Compound  Case  Method  Remark  Energy of mixing from WTe2 and WSe2 as such sheets [meV/atom]
W3TeSe5  atomically thin sheet  DFT-PBEsol  doubtful: the cell and its end members may not have kept one structure  7.313
WTeSe  sheet  DFT-r2SCAN  doubtful: it includes the strain energy of another functional's geometry  -10.77